[PET-OMat-S (machine-learned potential)] Ge3 Si1 (P3m1), -0.75% biaxial strain in the (0001) plane: volume per atom = 23 A^3/atom
[PW91] Ba2TiSiO6 (Fm-3m): volume per atom = 12 A^3/atom
[PET-MAD-S 1.6 (machine-learned potential)] C5 Ta2 Ti2 V1 (R-3m): volume per atom = 10 A^3/atom
[MACE-MPA-0+D3(BJ) (machine-learned potential)] Al4 P1 Sb3 (Pmm2), -1% biaxial strain in the (001) plane: volume per atom = 26 A^3/atom